Simulation summary

Calculations on the (110) surface of L12 ScIr3 in Pm-3m with DFT (r2SCAN) yield a γ_surf of 2.48 J/m².
With DFT (r2SCAN), we obtain for Hf8Sn7GeO32 (001) in Fmmm, #69 a γ_surf of 1.45 J/m².
Calculations on ScCd3 (21-30) in P6_3/mmc, #194 with r2SCAN+rVV10 yield a γ_surf of 1.15 J/m².
Calculations on TaCo3 (10-11) in R-3m, #166 with DFT (r2SCAN) yield a γ_surf of 2.71 J/m².
Calculations on Sc2GeO2 (101) in I4/mmm, #139 with DFT (r2SCAN) yield a γ_surf of 0.46 J/m².
Calculations on Mg2Co3Si (10-17) in R-3m, #166 with DFT (r2SCAN) yield a γ_surf of 1.93 J/m².
With DFT (r2SCAN), we obtain for pyrochlore cadmium pyrotantalate (100) (remark: may be polar) a γ_surf of 1.54 J/m².
With DFT (r2SCAN), we obtain for ZrGaGe (118) in I4_1/amd, #141 a γ_surf of 1.31 J/m².
With DFT (r2SCAN), we obtain for RbGdPdO3 (001) in C2/m, #12 a γ_surf of 0.40 J/m².
With DFT (r2SCAN), we obtain for Sc2Nb3Si3 (011) in Cmcm, #63 a γ_surf of 2.09 J/m².
With DFT (r2SCAN), we obtain for MnGa4 (211) in Im-3m, #229 a γ_surf of 1.23 J/m².
Calculations on the (110) surface of LuRh3C in Pm-3m with DFT (r2SCAN) yield a γ_surf of 2.11 J/m².
With DFT (r2SCAN), we obtain for La2Pd4Ga3 (021) in Cmce, #64 a γ_surf of 1.08 J/m².
With DFT (r2SCAN), we obtain for Ag16Al15SbTe8Se24 (1-32) in P1, #1 a γ_surf of 0.34 J/m².
With DFT (r2SCAN), we obtain for Zr6CoGa2 (10-10) in P-62m, #189 a γ_surf of 1.76 J/m².
Calculations on the (1-10) surface of Hg7In32IrSe24 in P1 with r2SCAN+rVV10 yield a γ_surf of 0.45 J/m².
With DFT (r2SCAN), we obtain for YPd8Au2 (010) in C2/m, #12 a γ_surf of 1.52 J/m².
With DFT (r2SCAN), we obtain for Rh3BiH (110) in Pm-3m, #221 a γ_surf of 1.48 J/m².
With DFT (LDA), we obtain for copper germanium telluride (031) in Imm2, #44 a γ_surf of 0.45 J/m².
With r2SCAN+rVV10, we obtain for Y2Zn5Si (132) in Cmcm, #63 a γ_surf of 1.48 J/m².
Calculations on the (100) surface of TlAsO2 in Pbcm with DFT (r2SCAN) yield a γ_surf of 0.10 J/m².
Calculations on Zr8C4O (201) in P-4m2, #115 with DFT (r2SCAN) yield a γ_surf of 1.87 J/m².
Calculations on the (211) surface of SnGeO4 in I41md with DFT (r2SCAN) yield a γ_surf of 1.33 J/m².
With DFT (r2SCAN), we obtain for La2NiSn4 (013) in Amm2, #38 (spin-restricted) a γ_surf of 0.89 J/m².